Calculated properties

Q: What does transition-state theory on ωB97M-V//r²SCAN+rVV10 give for the reaction O-H* + MoO2Cl2 → O-MoO2Cl* + HCl at a full inhibitor layer of butyltrihydroxysilane (bound by Si(nBu)(OH)3 + OH* → SiC4H11O3* + H2O; 3.6 per nm²), less one molecule per cell, on amorphous Al2O3 with 7.2 OH/nm² (1.11 nm² cell, gas at 10 Pa) (remark: not checked against measurements; an unconfirmed saddle; one patch of a glass that a learned potential made; the separated products may be too high; the slab has a lower form; with estimated vibrations)?
A: The log10 of the site-normalized net reaction rate in s⁻¹ at 250 °C, with competing channels neglected is 4.2, the log10 of the site-normalized net reaction rate in s⁻¹ at 400 °C, with competing channels neglected is 4.1 and the log10 of the site-normalized net reaction rate in s⁻¹ at 550 °C, with competing channels neglected is 3.9.

Task: estimate the transition-state theory on optB88-vdW//r²SCAN+rVV10 result for the reaction Ru(PhEt)(Et-chd) → Ru(PhEt)* + Et-chd* (Ru(PhEt)(Et-chd) = (1-ethyl-1,4-cyclohexadiene)(ethylbenzene)ruthenium) at a full inhibitor layer of acetic acid (bound by AcOH → C2H3O2* + ½ H2; 5.6 per nm²) on clean (100) surface of TiN (1.78 nm² cell, gas at 10 Pa) (remark: not checked against measurements; a structure isn't fully relaxed; from a constrained structure, not a true saddle; its electronic state is in doubt; the final products' energy is unknown; with estimated vibrations).
Answer: log10 of the site-normalized net reaction rate in s⁻¹ at 150 °C, with competing channels neglected -50.0, log10 of the site-normalized net reaction rate in s⁻¹ at 250 °C, with competing channels neglected -40.7 and log10 of the site-normalized net reaction rate in s⁻¹ at 350 °C, with competing channels neglected -34.4

Q: What does transition-state theory on ωB97M-V//r²SCAN+rVV10 give for the reaction N-H* + Ru(EtCp)(dmpd) → N-Ru(EtCp)* + Hdmpd (Ru(EtCp)(dmpd) = (2,4-dimethylpentadienyl)(ethylcyclopentadienyl)ruthenium) on NH2/NH-terminated amorphous Si3N4 (4.3 NH2/nm², 4.3 NH/nm²) (1.16 nm² cell, gas at 10 Pa) (remark: r2SCAN+rVV10 missed its lab check on sticking probabilities; crowded by its periodic images; its edge-sharing tetrahedra may be unusually reactive; one patch of a glass that a learned potential made; the product can fall back, so it assumes a further step that takes 1 s; the saddle may be that of another motion; the slab has a lower form)?
A: The log10 of the site-normalized net reaction rate in s⁻¹ at 150 °C, with competing channels neglected is -12.7, the log10 of the site-normalized net reaction rate in s⁻¹ at 250 °C, with competing channels neglected is -9.5, the log10 of the site-normalized net reaction rate in s⁻¹ at 350 °C, with competing channels neglected is -7.2 and the log10 of the site-normalized net reaction rate in s⁻¹ at 450 °C, with competing channels neglected is -5.6.

Task: estimate the transition-state theory on r²SCAN+rVV10 result for the reaction Hf(NMe2)4 → Hf(NMe2)3* + NMe2* (Hf(NMe2)4 = tetrakis(dimethylamido)hafnium) at a full inhibitor layer of HCOOH (bound by HCOOH → CHO2* + ½ H2; 6.7 per nm²) on clean Cu(111) surface (1.48 nm² cell, gas at 10 Pa) (remark: not checked against measurements; a lower path may exist; the inhibitors move aside, over an unknown barrier; the product can fall back, so it assumes a further step that takes 1 s; with estimated vibrations).
Answer: log10 of the site-normalized net reaction rate in s⁻¹ at 150 °C, with competing channels neglected -4.6, log10 of the site-normalized net reaction rate in s⁻¹ at 250 °C, with competing channels neglected -7.2 and log10 of the site-normalized net reaction rate in s⁻¹ at 350 °C, with competing channels neglected -9.0

Task: estimate the transition-state theory on HSE06-D3(BJ)//r²SCAN+rVV10 result for the reaction butanal → C4H7O* + H* (as an enolate) on Cu2O(100) with 5.6×10¹⁴ cm⁻² bridging OH (copper native oxide model) (1.43 nm² cell, gas at 10 Pa) (remark: r2SCAN+rVV10 missed its lab check on sticking probabilities; a by-product's leaving isn't counted; a lower path may exist; the product can fall back, so it assumes a further step that takes 1 s; with estimated vibrations).
Answer: log10 of the site-normalized net reaction rate in s⁻¹ at 150 °C, with competing channels neglected -13.0, log10 of the site-normalized net reaction rate in s⁻¹ at 250 °C, with competing channels neglected -11.3, log10 of the site-normalized net reaction rate in s⁻¹ at 350 °C, with competing channels neglected -11.7 and log10 of the site-normalized net reaction rate in s⁻¹ at 450 °C, with competing channels neglected -12.1

Task: estimate the transition-state theory on r²SCAN+rVV10 result for the reaction [CH3O3S]* + MoCl5 → Cl* + [CH3O3S]MoCl4* at a full inhibitor layer of methanesulfonic acid (bound by MeSO3H → CH3SO3* + ½ H2; 6.1 per nm²), less one molecule per cell, on clean W(110) surface (1.48 nm² cell, gas at 10 Pa) (remark: not checked against measurements; the product can fall back, so it assumes a further step that takes 1 s; the reference layer relaxed to a lower form; with estimated vibrations).
Answer: log10 of the site-normalized net reaction rate in s⁻¹ at 250 °C, with competing channels neglected -15.8, log10 of the site-normalized net reaction rate in s⁻¹ at 400 °C, with competing channels neglected -12.1 and log10 of the site-normalized net reaction rate in s⁻¹ at 550 °C, with competing channels neglected -10.4

Q: What does transition-state theory on rev-vdW-DF2//r²SCAN+rVV10 give for the reaction O-H* + Ru(EtCp)2 → O-Ru(EtCp)* + EtCpH (Ru(EtCp)2 = bis(ethylcyclopentadienyl)ruthenium) at a full inhibitor layer of 1,3-dimethylimidazol-2-ylidene (bound by IMe + H* → C5H9N2*; 0.7 per nm²) on methylated amorphous SiO2 (a model of SiOCH), with 2.8 Si-CH3 and 1.4 OH per nm² (1.45 nm² cell, gas at 10 Pa) (remark: not checked against measurements; one patch of a glass that a learned potential made; the slab may have a lower form; with estimated vibrations)?
A: The log10 of the site-normalized net reaction rate in s⁻¹ at 150 °C, with competing channels neglected is -19.5, the log10 of the site-normalized net reaction rate in s⁻¹ at 250 °C, with competing channels neglected is -15.1 and the log10 of the site-normalized net reaction rate in s⁻¹ at 350 °C, with competing channels neglected is -12.5.

Task: estimate the transition-state theory on optB88-vdW//r²SCAN+rVV10 result for the reaction [C2H5O]* + MoO2Cl2 → Cl* + [C2H5O]MoO2Cl* at a full inhibitor layer of ethanol (bound by EtOH → C2H5O* + ½ H2; 5.4 per nm²), less one molecule per cell, on bare Co(0001) (1.47 nm² cell, gas at 10 Pa) (remark: not checked against measurements; a lower path may exist; from a constrained structure, not a true saddle; the reference layer relaxed to a lower form; the top may be a constrained point on the way into the layer; with estimated vibrations).
Answer: log10 of the site-normalized net reaction rate in s⁻¹ at 250 °C, with competing channels neglected -2.4, log10 of the site-normalized net reaction rate in s⁻¹ at 400 °C, with competing channels neglected 1.1 and log10 of the site-normalized net reaction rate in s⁻¹ at 550 °C, with competing channels neglected 1.5

Q: What does transition-state theory on optB88-vdW//r²SCAN+rVV10 give for the reaction O-H* + Ru(tmm)(CO)3 → O-Ru(CO)3(tmm·H)* (Ru(tmm)(CO)3 = tricarbonyl(trimethylenemethane)ruthenium) on amorphous WO3 with an OH density of 4.1 nm⁻², as a model of native W oxide (1.46 nm² cell, gas at 10 Pa) (remark: r2SCAN+rVV10 missed its lab check on sticking probabilities; one patch of a glass that a learned potential made; the product can fall back, so it assumes a further step that takes 1 s)?
A: The log10 of the site-normalized net reaction rate in s⁻¹ at 150 °C, with competing channels neglected is -1.9, the log10 of the site-normalized net reaction rate in s⁻¹ at 250 °C, with competing channels neglected is -3.5, the log10 of the site-normalized net reaction rate in s⁻¹ at 350 °C, with competing channels neglected is -5.2 and the log10 of the site-normalized net reaction rate in s⁻¹ at 450 °C, with competing channels neglected is -6.4.

Task: estimate the transition-state theory on optB88-vdW//r²SCAN+rVV10 result for the reaction BuPO3H2 → C4H10O3P* + H* (by C-H scission; BuPO3H2 = butylphosphonic acid) on bare C54-TiSi2(001) (1.57 nm² cell, gas at 10 Pa) (remark: r2SCAN+rVV10 missed its lab check on sticking probabilities; assumes that the H is carried off; other bonds change too; the slab has a lower form; with estimated vibrations).
Answer: log10 of the site-normalized net reaction rate in s⁻¹ at 150 °C, with competing channels neglected -1.3, log10 of the site-normalized net reaction rate in s⁻¹ at 250 °C, with competing channels neglected 1.6, log10 of the site-normalized net reaction rate in s⁻¹ at 350 °C, with competing channels neglected 3.5 and log10 of the site-normalized net reaction rate in s⁻¹ at 450 °C, with competing channels neglected 4.1

Q: What does transition-state theory on optB88-vdW//r²SCAN+rVV10 give for the reaction Ru(EtCp)(NC4H4) → C11H12NRu* + H* (by C-H scission; Ru(EtCp)(NC4H4) = (ethylcyclopentadienyl)(pyrrolyl)ruthenium) on model native oxide of Mo: a-MoO3, 4.1 OH nm⁻² (1.46 nm² cell, gas at 10 Pa) (remark: r2SCAN+rVV10 missed its lab check on sticking probabilities; an upper limit; from a constrained structure, not a true saddle; its electronic state is in doubt; one patch of a glass that a learned potential made; with estimated vibrations)?
A: The log10 of the site-normalized net reaction rate in s⁻¹ at 150 °C, with competing channels neglected is -18.3, the log10 of the site-normalized net reaction rate in s⁻¹ at 250 °C, with competing channels neglected is -12.8, the log10 of the site-normalized net reaction rate in s⁻¹ at 350 °C, with competing channels neglected is -10.8 and the log10 of the site-normalized net reaction rate in s⁻¹ at 450 °C, with competing channels neglected is -9.6.

Task: estimate the transition-state theory on optB88-vdW//r²SCAN+rVV10 result for the reaction SiH2(NEt2)2 → C8H21N2Si* + H* (by C-H scission; SiH2(NEt2)2 = bis(diethylamino)silane) on bare Mo(110) (1.12 nm² cell, gas at 10 Pa) (remark: r2SCAN+rVV10 missed its lab check on sticking probabilities; crowded by its periodic images; with estimated vibrations).
Answer: log10 of the site-normalized net reaction rate in s⁻¹ at 150 °C, with competing channels neglected 4.2, log10 of the site-normalized net reaction rate in s⁻¹ at 250 °C, with competing channels neglected 4.2, log10 of the site-normalized net reaction rate in s⁻¹ at 350 °C, with competing channels neglected 4.2 and log10 of the site-normalized net reaction rate in s⁻¹ at 450 °C, with competing channels neglected 4.2

Task: estimate the transition-state theory on rev-vdW-DF2//r²SCAN+rVV10 result for the reaction Hf(NMe2)4 → Hf(NMe2)4* (between the inhibitors; Hf(NMe2)4 = tetrakis(dimethylamido)hafnium) at a full inhibitor layer of 1,2,4-triazole (bound by triazole → C2H3N3*; 3.8 per nm²), less one molecule per cell, on bare Ru(0001) (1.57 nm² cell, gas at 10 Pa) (remark: not checked against measurements; from a constrained structure, not a true saddle; the inhibitors move aside, over an unknown barrier; the product can fall back, so it assumes a further step that takes 1 s; the top may be a constrained point on the way into the layer; with estimated vibrations).
Answer: log10 of the site-normalized net reaction rate in s⁻¹ at 150 °C, with competing channels neglected -2.5, log10 of the site-normalized net reaction rate in s⁻¹ at 250 °C, with competing channels neglected -5.8 and log10 of the site-normalized net reaction rate in s⁻¹ at 350 °C, with competing channels neglected -8.1

Q: What does transition-state theory on optB88-vdW//r²SCAN+rVV10 give for the reaction Si(nPr)(OMe)3 → Si(nPr)(OMe)2* + OMe* (Si(nPr)(OMe)3 = trimethoxy(propyl)silane) on hydroxylated m-ZrO2(-111) with 4.5 bridging OH/nm² (1.33 nm² cell, gas at 10 Pa) (remark: r2SCAN+rVV10 missed its lab check on sticking probabilities; includes a rearrangement of the surface; the product can fall back, so it assumes a further step that takes 1 s; with estimated vibrations)?
A: The log10 of the site-normalized net reaction rate in s⁻¹ at 150 °C, with competing channels neglected is -3.5, the log10 of the site-normalized net reaction rate in s⁻¹ at 250 °C, with competing channels neglected is -3.7, the log10 of the site-normalized net reaction rate in s⁻¹ at 350 °C, with competing channels neglected is -6.2 and the log10 of the site-normalized net reaction rate in s⁻¹ at 450 °C, with competing channels neglected is -8.1.

Q: What does transition-state theory on ωB97M-V//r²SCAN+rVV10 give for the reaction O-H* + HfCl4 → O-HfCl3* + HCl at a full inhibitor layer of ethanol (bound by EtOH + OH* → C2H5O* + H2O; 5.9 per nm²) on amorphous HfO2 with 6.7 OH/nm² (1.19 nm² cell, gas at 10 Pa) (remark: not checked against measurements; one patch of a glass that a learned potential made; with estimated vibrations)?
A: The log10 of the site-normalized net reaction rate in s⁻¹ at 150 °C, with competing channels neglected is -7.8, the log10 of the site-normalized net reaction rate in s⁻¹ at 250 °C, with competing channels neglected is -6.6 and the log10 of the site-normalized net reaction rate in s⁻¹ at 350 °C, with competing channels neglected is -5.7.

Task: estimate the transition-state theory on rev-vdW-DF2//r²SCAN+rVV10 result for the reaction Ru(tmm)(CO)3 → Ru(tmm)(CO)2* + CO* (Ru(tmm)(CO)3 = tricarbonyl(trimethylenemethane)ruthenium) at a full inhibitor layer of acetylacetone (enol) (bound by Hacac → C5H7O2* + ½ H2; 2.4 per nm²), less one molecule per cell, on clean Pt(111) surface (1.67 nm² cell, gas at 10 Pa) (remark: not checked against measurements; the product can fall back, so it assumes a further step that takes 1 s; with estimated vibrations).
Answer: log10 of the site-normalized net reaction rate in s⁻¹ at 150 °C, with competing channels neglected -2.1, log10 of the site-normalized net reaction rate in s⁻¹ at 250 °C, with competing channels neglected -1.4 and log10 of the site-normalized net reaction rate in s⁻¹ at 350 °C, with competing channels neglected -1.0

Q: What does transition-state theory on r²SCAN+rVV10 give for the reaction Cl* + BuSH → SBu* + HCl (BuSH = butanethiol) on Si(100)-(2×1), with one Cl on each dimer atom (1.18 nm² cell, gas at 10 Pa) (remark: this method missed its lab check on sticking probabilities; the saddle covers only part of the step)?
A: The log10 of the site-normalized net reaction rate in s⁻¹ at 150 °C, with competing channels neglected is -7.0, the log10 of the site-normalized net reaction rate in s⁻¹ at 250 °C, with competing channels neglected is -6.0, the log10 of the site-normalized net reaction rate in s⁻¹ at 350 °C, with competing channels neglected is -5.2 and the log10 of the site-normalized net reaction rate in s⁻¹ at 450 °C, with competing channels neglected is -4.7.

Q: What does transition-state theory on rev-vdW-DF2//r²SCAN+rVV10 give for the reaction N-H* + Ru(EtCp)(dmpd) → N-Ru(EtCp)* + Hdmpd (Ru(EtCp)(dmpd) = (2,4-dimethylpentadienyl)(ethylcyclopentadienyl)ruthenium) on (3 NH2 + 1 NH3) per 4 top Al atoms on AlN(0001) (1.00 nm² cell, gas at 10 Pa) (remark: this method missed its lab check on sticking probabilities; a higher saddle may lie on the way; crowded by its periodic images; the polar slab has an unscreened field)?
A: The log10 of the site-normalized net reaction rate in s⁻¹ at 150 °C, with competing channels neglected is -25.4, the log10 of the site-normalized net reaction rate in s⁻¹ at 250 °C, with competing channels neglected is -20.7, the log10 of the site-normalized net reaction rate in s⁻¹ at 350 °C, with competing channels neglected is -17.6 and the log10 of the site-normalized net reaction rate in s⁻¹ at 450 °C, with competing channels neglected is -15.3.

Q: What does transition-state theory on rev-vdW-DF2//r²SCAN+rVV10 give for the reaction MoCl5 → MoCl4* + Cl* at a full inhibitor layer of bis(dimethylamino)dimethylsilane (bound by SiMe2(NMe2)2 + H* → SiC4H12N* + C2H7N; 1.9 per nm²) on model ruthenium native oxide, disordered RuO2 on Ru(0001), OH density 3.8 per nm² (1.57 nm² cell, gas at 10 Pa) (remark: not checked against measurements; from a constrained structure, not a true saddle; its electronic state is in doubt; one patch of a glass that a learned potential made; other bonds change too; the adsorbed precursor is ionized, so this holds only at about one per cell; the product can fall back, so it assumes a further step that takes 1 s; with estimated vibrations)?
A: The log10 of the site-normalized net reaction rate in s⁻¹ at 250 °C, with competing channels neglected is -0.6, the log10 of the site-normalized net reaction rate in s⁻¹ at 400 °C, with competing channels neglected is -3.7 and the log10 of the site-normalized net reaction rate in s⁻¹ at 550 °C, with competing channels neglected is -5.7.

Task: estimate the transition-state theory on r²SCAN+rVV10 result for the reaction O-H* + Hf(NMe2)4 → O-Hf(NMe2)3* + HNMe2 (Hf(NMe2)4 = tetrakis(dimethylamido)hafnium) at a full inhibitor layer of butanethiol (bound by BuSH + OH* → C4H9S* + H2O; 5.7 per nm²), less one molecule per cell, on w-CoO(0001) with a bridging OH density of 5.7 × 10¹⁴ cm⁻² (Co native oxide model) (1.40 nm² cell, gas at 10 Pa) (remark: not checked against measurements; from a constrained structure, not a true saddle; the final products' energy is unknown; with estimated vibrations).
Answer: log10 of the site-normalized net reaction rate in s⁻¹ at 150 °C, with competing channels neglected -40.6, log10 of the site-normalized net reaction rate in s⁻¹ at 250 °C, with competing channels neglected -33.8 and log10 of the site-normalized net reaction rate in s⁻¹ at 350 °C, with competing channels neglected -29.3

Q: What does transition-state theory on r²SCAN+rVV10 give for the reaction O-H* + Hf(NMe2)4 → O-Hf(NMe2)3* + HNMe2 (Hf(NMe2)4 = tetrakis(dimethylamido)hafnium) at a full inhibitor layer of trimethoxy(propyl)silane (bound by Si(nPr)(OMe)3 + H* → SiC5H13O2* + CH4O; 1.6 per nm²), less one molecule per cell, on amorphous Ta2O5 with 4.7 OH/nm² (1.27 nm² cell, gas at 10 Pa) (remark: not checked against measurements; a higher saddle may lie on the way; an unconfirmed saddle; one patch of a glass that a learned potential made; the slab has a lower form; with estimated vibrations)?
A: The log10 of the site-normalized net reaction rate in s⁻¹ at 150 °C, with competing channels neglected is 4.1, the log10 of the site-normalized net reaction rate in s⁻¹ at 250 °C, with competing channels neglected is 3.4 and the log10 of the site-normalized net reaction rate in s⁻¹ at 350 °C, with competing channels neglected is 1.9.

Q: What does transition-state theory on r²SCAN+rVV10 give for the reaction Ge-H* + BCl3 → Ge-BCl2* + HCl on germanium (100) surface, 2×1 dimer reconstruction, with one hydrogen atom on each dimer atom (1.28 nm² cell, gas at 10 Pa) (remark: this method missed its lab check on sticking probabilities; with estimated vibrations)?
A: The log10 of the site-normalized net reaction rate in s⁻¹ at 150 °C, with competing channels neglected is -12.7, the log10 of the site-normalized net reaction rate in s⁻¹ at 250 °C, with competing channels neglected is -10.2, the log10 of the site-normalized net reaction rate in s⁻¹ at 350 °C, with competing channels neglected is -8.5 and the log10 of the site-normalized net reaction rate in s⁻¹ at 450 °C, with competing channels neglected is -7.2.